Simulation summary

## Sr₂BaPbS₄ (P2/m)
DFT (LDA) results
hole effective mass (harmonic mean over directions): 0.655 m_0

## Zr5Co (P4/mmm)
r2SCAN+rVV10 results
volume per atom: 20 A^3/atom